First-principles data

amorphous In-Ga-Zn-O (In:Ga:Zn = 3:1:1), O atom (bonded to 2 In and 2 Zn at 1.92 to 2.24 Å), quenched structure 3, no defects / HSE06 on r2SCAN geometries (remark: such values missed their lab check; a learned potential made the glass) / nuclear quadrupole coupling constant C_Q of ¹⁷O 2.22 MHz
wurtzite zinc monoxide in #186, substitutional Bi impurity at the Zn site, charge +1, atom: O with 3 Zn at 1.99 to 2.01 Å and 1 Bi at 2.21 Å, 2.2 Å from the defect / r2SCAN / O Bader charge q (ground state) -1.25 e / defect-induced change in the Bader charge on oxygen 0.02 e
amorphous oxide of In and Ga in the atomic ratio 3:1, O atom (bonded to 1 In and 2 Ga; 2.80 Å from the defect) at an O vacancy holding one H (charge +1; as H on metal; the missing O was bonded to 1 In and 2 Ga; nearest metals Ga at 1.7 Å, In at 2.2 Å, Ga at 2.4 Å, Ga at 2.7 Å and Ga at 3.5 Å) / HSE06 on r2SCAN geometries (remark: such values missed their lab check; a learned potential made the glass) / nuclear quadrupole coupling constant C_Q of ¹⁷O 5.36 MHz
adsorbate-free Mo(110), reaction Me* → CH2* + H* (ligand's decomposition on a metal; following CH4 → Me* + H), lateral cell area of 1.12 nm² / transition-state theory on RPBE//r2SCAN+rVV10 / log k (base 10, s⁻¹), 100 °C 5.6 / log k (base 10, s⁻¹), 200 °C 7.2 / log k (base 10, s⁻¹), 300 °C 8.2 / log k (base 10, s⁻¹), 400 °C 9.0
pentatitanium trisilicide in #193, vacancy-mediated Ti self-diffusion jump, Ti(4d) → equivalent Ti(4d), d = 2.56 Å, jump vector (0, 0, 0.5) in units of a, b, c / r2SCAN (remark: not checked against measurements; not relaxed in its magnetic state) / migration energy E_m 1.70 eV
amorphous oxide of Ga and Zn in the atomic ratio 2:1, O atom (bonded to 2 Ga and 1 Zn; 3.70 Å from the defect) at interstitial H (charge -1; as H on metal; nearest metals Ga at 1.7 Å, Ga at 1.8 Å, Ga at 3.2 Å, Ga at 3.3 Å and Ga at 3.6 Å) / LAK on r2SCAN geometries (remark: such values missed their lab check; a learned potential made the glass; usually not the lowest form at this charge; includes a lasting rearrangement of the glass) / nuclear quadrupole coupling constant C_Q of ¹⁷O 4.86 MHz
SiO2 on 3C-SiC(001), C atom (bonded to 4 Si at 1.88 to 1.89 Å; 6.1 Å into the 3C-SiC from the interface) in a stack / HSE06 ΔSCF (remark: atoms' shifts narrowly missed their lab check; one small model of the interface) / core-level C 1s binding-energy shift (relative to the mean line inside the 3C-SiC) 0.00 eV
gas-phase dissociation GaMeBr⁻ → GaBr⁻ + CH3 / ωB97M-V//ωB97X-D3(BJ) (remark: not checked against measurements) / E_diss at 0 K 2.55 eV
an O vacancy in amorphous In-Zn oxide (In:Zn = 1:3), mean over samples / HSE06 (relaxed in HSE06) + transition-state theory with r2SCAN prefactors (remark: a learned potential made the glass; not checked against measurements) / log10 D (cm²/s) at 100 °C, E_F at the CBM, with trapping in charge state 0 -18.5 / log10 D (cm²/s) at 200 °C, E_F at the CBM, with trapping in charge state 0 -14.8 / log10 D (cm²/s) at 300 °C, E_F at the CBM, with trapping in charge state 0 -12.5 / log10 D (cm²/s) at 400 °C, E_F at the CBM, with trapping in charge state 0 -10.9
Hf0.5Zr0.5O2 (polar orthorhombic, No. 29) doped with Al and Nb on 12.5% and 12.5% of the cation sites respectively, unstressed, disorder represented by a single Hf12Zr12Al4Nb4O64 quasirandom cell / r2SCAN+rVV10 (remark: not checked against measurements; uncertain, as one strain is very soft) / Hill average of the bulk modulus, K_H 150 GPa / Hill shear modulus, G_H 85 GPa
polar orthorhombic hafnium(IV) oxide in #29, substitutional Au impurity at the Hf site, chemical potentials referenced to the elemental phases / r2SCAN with HSE06 band edges (remark: not checked against measurements) / E_form (E_F at midgap) 11.38 eV / q minimizing the formation energy E_f(q) at E_F = E_g/2 above the VBM -2 e
InGaZnO4 in P2/m, Si on Ga's site next to Zn on Ga's site, Ga and Zn ordered in rows, charge +1, spin 1/2, about C1 symmetry, nucleus: O with 1 Ga at 1.94 Å and 2 Zn at 2.06 to 2.15 Å, with the most spin / PBEsol on HSE06 geometries / isotropic ¹⁷O HFCC -20.8 MHz / ¹⁷O anisotropic HFCC A_aniso (A∥ = A_iso + 2A_aniso) -63.1 MHz / quadrupolar coupling constant χ of oxygen-17 -4.13 MHz / spin density integrated over the atom's Voronoi cell 0.421 electrons
Mo(CO)⁻ formation from gaseous Mo(C6H6)(CO) by electron-induced dipolar dissociation with loss of C6H6⁺ / r2SCAN-D4//ωB97X-D3(BJ) (remark: not checked against measurements; the double hybrid and the other functionals disagree; a ground state's spin is unsure) / 0 K thermochemical limit for the reaction 10.73 eV
gaseous Ge(O)Me2, name: dimethyloxogermanium / B2GP-PLYP-D3(BJ)//ωB97X-D3(BJ) (remark: not checked against measurements) / first vertical ionization energy 9.29 eV / adiabatic ionization energy 8.92 eV / EA (adiabatic) 0.61 eV / vertical detachment energy (VDE) of the anion 1.47 eV
rock salt magnesium monoxide, oxygen divacancy, charge +1, spin 1/2, about D2h symmetry, nucleus: Mg with 5 O at 2.03 to 2.10 Å, with the most spin, mean of 4 alike / HSE06 (remark: the isotropic part lacks core polarization) / isotropic part of the ²⁵Mg hyperfine tensor -10.8 MHz / anisotropic ²⁵Mg hyperfine coupling constant b (A∥ = a + 2b) -1.21 MHz
Si0.5Ge0.5(100)-(2×1), with one H on each dimer atom, reaction GeH4 → GeH3* + H* (opening one of the surface's Si-Ge bonds), 1.22 nm² cell, gas at 10 Pa / transition-state theory on optB88-vdW//r2SCAN+rVV10 (remark: r2SCAN+rVV10 missed its lab check on sticking probabilities; one random arrangement of the alloy; with estimated vibrations) / log10 of the net turnover frequency in s⁻¹ at 150 °C, neglecting competing reactions -17.2 / log10 of the net turnover frequency in s⁻¹ at 250 °C, neglecting competing reactions -13.4 / log10 of the net turnover frequency in s⁻¹ at 350 °C, neglecting competing reactions -10.8 / log10 of the net turnover frequency in s⁻¹ at 450 °C, neglecting competing reactions -9.0